Si(100)-(2×1), with one H on each dimer atom, reaction Si-H* + SiMe3(NEt2) → Si-SiMe3* + HNEt2 (ligand exchange on a hydrogen-ended surface), 1.18 nm² cell / RPBE//r2SCAN+rVV10 (remark: not checked against measurements) / adsorption energy before reaction (negative if bound): 0.44 eV / energy change on going from the separated reactants to the separated products: 0.23 eV / ΔE_rxn from the separated reactants to the adsorbed products, prior to desorption: 0.47 eV / ΔE_des of the gaseous product: -0.25 eV
amorphous SiO2 with 4.1 OH per nm², etch step (*O)SiF3 + CH3F(g) → *OCH3 + SiF4(g) (CH3F breaking the last Si-O back bond; once the site has reacted with 2 HF), at the Si that starts bonded to F at 1.56, F at 1.57, F at 1.57 and O at 1.60 Å, whose 1.60 Å bond breaks, 1.45 nm² cell / r2SCAN+rVV10 (remark: not checked against measurements; one patch of a glass that a learned potential made; one site of one small amorphous model; the surface is metastable, as it has a lower form) / reactant adsorption energy (negative if bound): -0.41 eV / ΣE(isolated products) − ΣE(isolated reactants): 0.12 eV / rxn energy (sep. reactants → sep. products, best site found): -0.08 eV / ΔE (separated reactants → adsorbed products): -0.27 eV